Simulation summary

Q: What does GGA-PBEsol give for FeHf<sub>4</sub>Zn in P4/mmm, #123?
A: The average volume per atom is 18 Å³ per atom.

Task: estimate the GFN1-xTB (tight binding) result for AsB<sub>2</sub>P in Pmc2<sub>1</sub>, #26.
Answer: average volume per atom 13 Å³ per atom

Q: What does GAM give for AsCd<sub>2</sub>Ge<sub>2</sub>P<sub>3</sub> in C2, #5?
A: The average volume per atom is 24 Å³ per atom.

Q: What does vdW-DF-cx give for IrRh<sub>8</sub>RuV<sub>2</sub> in C2/m, #12?
A: The average volume per atom is 14 Å³ per atom.